Co atom inserted into amorphous Zr2Al2O7, Fermi level at the middle of the band gap
functional: PBEsol on r2SCAN geometries
remark: not checked against measurements; a learned potential made the glass; an electronic state is unsure
lowest-energy charge state: 2 e

SiC (P63mc, hexagonal), Si replacing C at the Si-core 90-degree Shockley partial dislocation in the basal plane, 4H polytype, Burgers vector 1/3⟨1-100⟩, line along ⟨11-20⟩, glide plane (0001), core structure: glide set, with the single-period reconstruction, one defect per 12.3 Å of line
functional: HSE06 on r2SCAN geometries
remark: not checked against measurements
equilibrium charge state q at the dislocation core for EF = E_VBM + Eg/2: 0.00 e
most stable charge state in the bulk with the Fermi level at mid-gap: 0.00 e
(+2/0) transition level above the bulk valence band maximum for the defect at the dislocation core: 1.04 eV
ε(+1/0) − E_VBM in the bulk: 0.29 eV

Rh atom inserted into amorphous La2O3, Fermi level at the middle of the band gap
functional: r2SCAN+rVV10 on r2SCAN geometries
remark: not checked against measurements; a learned potential made the glass
lowest-energy charge state: 1 e

Na atom inserted into amorphous Sc2O3, Fermi level at the middle of the band gap
functional: r2SCAN+rVV10 on r2SCAN geometries
remark: not checked against measurements; a learned potential made the glass
lowest-energy charge state: 1 e

an extra Ge atom in organosilicate glass (SiCOH) with one methyl group to three Si, Fermi level at mid-gap
functional: PBEsol on r2SCAN geometries
remark: not checked against measurements; the glass is a bond-switching model; a higher charge may be more stable; no lower charge was tried
lowest-energy charge state: 0.00 e

GaAs (F-43m, cubic), Cr substituting for Ga at the Ga-core Lomer edge dislocation, Burgers vector 1/2⟨110⟩, line along ⟨110⟩, glide plane (001), core structure: 5/7 ring, one defect per 16.0 Å of line
functional: HSE06 on r2SCAN geometries
remark: not checked against measurements; the crystal between the cell's cores is strongly sheared
most stable charge state at the dislocation core with the Fermi level 47% of the way up the gap: 0.00 e
stable q (bulk site, EF 47% of the way from VBM to CBM): -1 e
ε(+1/0) − E_VBM in the bulk: 0.09 eV
ε(0/-1) − E_VBM in the bulk: 0.62 eV

interstitial Ir in a-SiOₓ with stoichiometry parameter x = 1.5, Fermi level at the middle of the band gap
functional: PBEsol on r2SCAN geometries
remark: not checked against measurements; the glass is a bond-switching model; no lower charge was tried
lowest-energy charge state: -1 e

single Ge impurity in OSG (SiCOH) with a CH3/Si ratio of 1, Fermi level at the middle of the band gap
functional: r2SCAN+rVV10 on r2SCAN geometries
remark: not checked against measurements; the glass is a bond-switching model; no lower charge was tried
lowest-energy charge state: 0.00 e

Si (Fd-3m, cubic), substitutional Ag on the Si site at the 90° Shockley partial dislocation, Burgers vector 1/6⟨112⟩, line along ⟨110⟩, glide plane (111), core structure: glide set, with the double-period reconstruction, one defect per 15.4 Å of line
functional: HSE06 on r2SCAN geometries
remark: not checked against measurements
equilibrium charge state q at the dislocation core for EF = E_VBM + Eg/2: -1 e
most stable charge state in the bulk with the Fermi level at mid-gap: 0.00 e
(+1/0) transition level above the bulk valence band maximum for the defect at the dislocation core: 0.28 eV
(0/-1) transition level above the bulk valence band maximum for the defect at the dislocation core: 0.40 eV
ε(+1/0) − E_VBM in the bulk: 0.16 eV
ε(0/-1) − E_VBM in the bulk: 0.78 eV